[WOF2(OH)(H2O)2] in aqueous solution, spin doublet, distorted octahedral coordination by ωB97M-V/SMD//B3LYP-D4 with no outer waters -> spin population on W 0.94